{"formula": "TaAl", "sg": "Cmmm, No. 65", "xc": "DFT-r2SCAN", "wavenumber of the lowest-lying optical phonon at the Brillouin zone centre (negative if imaginary) [cm^-1]": 191.5}
{"formula": "GeSi2", "sg": "I-4m2, No. 119", "xc": "MACE-MPA-0 (machine-learned potential)", "wavenumber of the lowest-lying optical phonon at the Brillouin zone centre (negative if imaginary) [cm^-1]": 105.4}
{"formula": "bismuth sulfide", "case": "freestanding sheet, -2% biaxial strain in its plane", "xc": "DFT-r2SCAN", "wavenumber of the lowest-lying optical phonon at the Brillouin zone centre (negative if imaginary) [cm^-1]": 32.99}
{"formula": "LaHg2", "sg": "P6/mmm, No. 191", "case": "-1% biaxial strain in the (0001) plane", "xc": "PET-OMat-S (machine-learned potential)", "wavenumber of the lowest-lying optical phonon at the Brillouin zone centre (negative if imaginary) [cm^-1]": 33.46}
{"formula": "CuCdZn4O6", "sg": "R3, No. 146", "xc": "CHGNet 0.3.0 (machine-learned potential)", "wavenumber of the lowest-lying optical phonon at the Brillouin zone centre (negative if imaginary) [cm^-1]": 67.78}
{"formula": "InAlAsBi", "sg": "R3m, No. 160", "xc": "DFT (LDA)", "wavenumber of the lowest-lying optical phonon at the Brillouin zone centre (negative if imaginary) [cm^-1]": 38.61}
{"formula": "Sb4STe5", "sg": "Pm", "xc": "PET-OMat-S+D3(BJ) (machine-learned potential)", "wavenumber of the lowest-lying optical phonon at the Brillouin zone centre (negative if imaginary) [cm^-1]": 40.81}
{"formula": "B20 cobalt monosilicide", "sg": "P213, No. 198", "xc": "GFN1-xTB (tight binding)", "wavenumber of the lowest-lying optical phonon at the Brillouin zone centre (negative if imaginary) [cm^-1]": 165.0}
{"formula": "SnAu3", "sg": "I4/mmm, No. 139", "xc": "DFT-PBEsol", "wavenumber of the lowest-lying optical phonon at the Brillouin zone centre (negative if imaginary) [cm^-1]": 64.22}
{"formula": "trigonal tellurium", "case": "at 4 GPa", "xc": "PBE+D3", "wavenumber of the lowest-lying optical phonon at the Brillouin zone centre (negative if imaginary) [cm^-1]": 77.53}
{"formula": "MoWCO", "sg": "P3m1", "xc": "PET-OMAD-S (machine-learned potential)", "wavenumber of the lowest-lying optical phonon at the Brillouin zone centre (negative if imaginary) [cm^-1]": 69.03}
{"formula": "Cd6S3SeTe2", "sg": "P3m1, No. 156", "xc": "PET-MAD-S 1.6 (machine-learned potential)", "wavenumber of the lowest-lying optical phonon at the Brillouin zone centre (negative if imaginary) [cm^-1]": 20.48}
{"formula": "Al6P2As3Sb", "sg": "Cm, No. 8", "xc": "GFN1-xTB (tight binding)", "wavenumber of the lowest-lying optical phonon at the Brillouin zone centre (negative if imaginary) [cm^-1]": 46.60}
{"formula": "L12 Ag3In", "xc": "DFT-PBEsol", "wavenumber of the lowest-lying optical phonon at the Brillouin zone centre (negative if imaginary) [cm^-1]": 97.22}
{"formula": "hexagonal-diamond germanium", "case": "+1.6% uniaxial strain along [11-20]", "xc": "Tersoff (force field)", "wavenumber of the lowest-lying optical phonon at the Brillouin zone centre (negative if imaginary) [cm^-1]": 108.9}
{"formula": "L10 AuAg", "sg": "P4/mmm", "case": "+3% uniaxial strain along [100], other dimensions held", "xc": "MACE-MPA-0 (machine-learned potential)", "wavenumber of the lowest-lying optical phonon at the Brillouin zone centre (negative if imaginary) [cm^-1]": 79.83}
{"formula": "antimony telluride", "case": "freestanding sheet, +1% biaxial strain in its plane", "xc": "PET-OMAD-S+D3(BJ) (machine-learned potential)", "wavenumber of the lowest-lying optical phonon at the Brillouin zone centre (negative if imaginary) [cm^-1]": 47.56}
{"formula": "GeSc2Te4", "case": "freestanding sheet", "xc": "DFT-PBEsol", "wavenumber of the lowest-lying optical phonon at the Brillouin zone centre (negative if imaginary) [cm^-1]": 39.91}
{"formula": "Fe2N3", "sg": "P-3m1, No. 164", "xc": "DFT-PBEsol", "wavenumber of the lowest-lying optical phonon at the Brillouin zone centre (negative if imaginary) [cm^-1]": 177.5}
{"formula": "TiAlC2", "sg": "P4/mmm, No. 123", "xc": "rev-vdW-DF2", "wavenumber of the lowest-lying optical phonon at the Brillouin zone centre (negative if imaginary) [cm^-1]": 202.8}
{"formula": "1T-SnSe2", "sg": "P-3m1", "case": "+2.4% biaxial strain in the (0001) plane", "xc": "revPBE+D3(BJ)", "wavenumber of the lowest-lying optical phonon at the Brillouin zone centre (negative if imaginary) [cm^-1]": 136.1}
{"formula": "silver sulfide", "sg": "Fm-3m, No. 225", "xc": "rSCAN", "remark": "doubtful", "wavenumber of the lowest-lying optical phonon at the Brillouin zone centre (negative if imaginary) [cm^-1]": 39.97}
{"formula": "Li3BiS3", "sg": "R3c, No. 161", "case": "on the lattice of Li3BiSe3", "xc": "DFT-PBEsol", "wavenumber of the lowest-lying optical phonon at the Brillouin zone centre (negative if imaginary) [cm^-1]": 50.34, "one-third of the trace of the high-frequency dielectric tensor": 5.558}
{"formula": "BaSr2Zr3O9", "sg": "P-3m1", "xc": "DFT-PBE", "wavenumber of the lowest-lying optical phonon at the Brillouin zone centre (negative if imaginary) [cm^-1]": -124.3}